Simulation summary

Within r2SCAN + T-matrix and Boltzmann transport, an interstitial B atom in 4H-SiC [P6$_3$mc] (4H polytype, charge +1, no free-carrier scattering, 1e20 defects/cm³) (remark: this method missed its lab check on dopants that give free carriers; the defect's scattering is probably a little low) is found to have an average phonon-defect relaxation rate 1/τ at 2 THz, force-constant change only of 0.053 ns⁻¹, an average phonon-defect relaxation rate 1/τ at 3 THz, force-constant change only of 0.35 ns⁻¹, an average phonon-defect relaxation rate 1/τ at 4 THz, force-constant change only of 1.6 ns⁻¹, an average phonon-defect relaxation rate 1/τ at 6 THz, force-constant change only of 49 ns⁻¹, an average phonon-defect relaxation rate 1/τ at 8 THz, force-constant change only of 96 ns⁻¹ and an average phonon-defect relaxation rate 1/τ at 12 THz, force-constant change only of 84 ns⁻¹.
Fe substituting for Ga in monoclinic Ga$_2$O$_3$ (octahedral Ga site, charge +2, 3 unpaired electrons, no free-carrier scattering, 1e20 defects/cm³) was studied in r2SCAN + T-matrix and Boltzmann transport (remark: this method missed its lab check on dopants that give free carriers; the defect's scattering is probably a little low; leaves out scattering by the defect's spin or reorientation; the change in the bonds probably reaches beyond the atoms calculated; the longest shear waves are probably too slow), where its average phonon-defect relaxation rate 1/τ at 1 THz, force-constant change only equals 0.51 ns⁻¹.